Computed values

DD-PBE0 on HSE06 geometries run on α-quartz silicon(IV) oxide in P3221, #154, complex formed by Zr replacing Si and B replacing Si (Zr_Si–B_Si), charge 0, spin 1/2, about C1 symmetry, nucleus: O with 1 B at 1.48 Å and 1 Zr at 2.06 Å, with the most spin finished: isotropic ¹⁷O hyperfine coupling a = -67.3 MHz, axial ¹⁷O hyperfine coupling b (A∥ = a + 2b) = -103 MHz, quadrupole coupling eQVzz/h of ¹⁷O = -10.9 MHz, net spin on the atom (in its Voronoi cell) = 0.657 electrons
HSE06-D3(BJ)//r2SCAN+rVV10 run on HfF4 surface with (100) orientation, ligand transfer F* + Al(CH3)3 → CH3* + AlF(CH3)2, which hands CH3 to a top Hf atom (originally bonded to 6 F; already with 1 CH3 in place of as many F), 1.52 nm² cell (remark: not checked against measurements; the product has a lower form) finished: reaction energy (from the most strongly bound state found to the separated products) = 2.17 eV
r2SCAN run on rearranged form of amorphous HfO2 with F, then modified (O replaced by 2 F: 1.7 per nm²), recoil ejection of HfF from the surface, kick along the outward normal to the group HfF as a whole, which has 5 Hf-O and 2 Hf-F bonds to the surface and whose Hf lies 3.35 Å below the highest atom, 1.19 nm² cell at 0 K (remark: a learned potential made the glass) finished: mean Bader charge of the O bonded to it (before the kick) = -1.28 e
ωB97M-V/SMD//B3LYP-D4 with no outer waters run on water-solvated [TaO(C6H8N3O2)(OH)2] complex, distorted octahedral, singlet, ligand bound by 1 amine N, 1 carboxyl O and 1 ring N, protonated at ring N; ligand, in any protonation state: L-histidinate finished: HOMO energy = -9.013 eV, LUMO energy (may be a diffuse state) = 0.812 eV, continuum solvation energy = -203.2 kJ/mol, dipole moment = 19.19 D